First-principles data

Calculations on a Ga_Al center in alpha-Al2O3 (space group R-3c) (charge -1, spin 1/2, about C3 symmetry, nucleus: O with 3 Al at 1.80 to 1.91 Å and 1 Ga at 2.00 Å, 2.0 Å from the atom with the most spin, mean of 3 alike) with r2SCAN on HSE06 geometries (remark: this charge is never the stable one) yield a quadrupolar coupling constant χ of oxygen-17 of 1.87 MHz and a net unpaired spin inside the atomic Voronoi polyhedron of 0.108 electrons.
Calculations on a Se_O center in alpha-quartz SiO2 (space group P3_221) (charge -1, spin 1/2, about C1 symmetry, nucleus: O with 2 Si at 1.59 to 1.67 Å, 1.67 Å from the atom with the most spin) with r2SCAN on HSE06 geometries (remark: this charge is never the stable one) yield a quadrupolar coupling constant χ of oxygen-17 of -4.95 MHz and a net unpaired spin inside the atomic Voronoi polyhedron of 0.017 electrons.